monoclinic HfO2 (P21/c), W on Hf's site next to Zr on Hf's site, charge +1, spin 1/2, about C1 symmetry, nucleus: Hf with 7 O at 2.04 to 2.28 Å, 3.41 Å from the atom with the most spin
functional: PBEsol on HSE06 geometries
remark: hardly checked against measurements for such a metal; the isotropic part lacks core polarization
isotropic ¹⁷⁷Hf hyperfine coupling a: 7.33 MHz
axial ¹⁷⁷Hf hyperfine coupling b (A∥ = a + 2b): 0.79 MHz

monoclinic ZrO2, Hf incorporated on the Zr sublattice adjacent to C incorporated on the O sublattice, charge -1, spin 1/2, on the O site with 4 Zr at a mean 2.21 Å, about C1 symmetry, nucleus: Hf with 6 O at 2.08 to 2.25 Å and 1 C at 2.23 Å, part of the defect, 2.23 Å from the atom with the most spin
functional: PBEsol on HSE06 geometries
remark: this charge is never the stable one; the isotropic part lacks core polarization
isotropic ¹⁷⁷Hf hyperfine coupling a: -14.8 MHz
axial ¹⁷⁷Hf hyperfine coupling b (A∥ = a + 2b): -0.40 MHz

HfSiO4 (I41/amd), Si on Hf's site next to interstitial H, charge +2, spin 1/2, about C1 symmetry, nucleus: Hf with 8 O at 2.05 to 2.56 Å, 2.15 Å from the atom with the most spin
functional: r2SCAN on HSE06 geometries
remark: the isotropic part lacks core polarization
isotropic ¹⁷⁷Hf hyperfine coupling a: -15.0 MHz
axial ¹⁷⁷Hf hyperfine coupling b (A∥ = a + 2b): 0.53 MHz

ordered Hf0.5Zr0.5O2 (Pc, no. 7), W incorporated on the Hf sublattice adjacent to La incorporated on the Zr sublattice, polar orthorhombic phase, Hf and Zr in alternate (001) planes, charge -2, spin 3/2, about C1 symmetry, nucleus: Hf with 7 O at 2.04 to 2.25 Å, 3.41 Å from the atom with the most spin
functional: PBEsol on HSE06 geometries
remark: hardly checked against measurements for such a metal; the isotropic part lacks core polarization
isotropic ¹⁷⁷Hf hyperfine coupling a: 4.97 MHz
axial ¹⁷⁷Hf hyperfine coupling b (A∥ = a + 2b): 0.15 MHz

beta-Ga2O3, Ga vacancy adjacent to Hf incorporated on the Ga sublattice, charge -1, spin 1/2, on the Ga site with 4 O at a mean 1.84 Å and the Ga site with 4 O at a mean 1.84 Å, about Cs symmetry, nucleus: Hf with 6 O at 2.04 to 2.08 Å, part of the defect, 3.74 Å from the atom with the most spin
functional: PBEsol on HSE06 geometries
remark: this charge is never the stable one; the isotropic part lacks core polarization
isotropic ¹⁷⁷Hf hyperfine coupling a: -0.83 MHz
axial ¹⁷⁷Hf hyperfine coupling b (A∥ = a + 2b): 0.08 MHz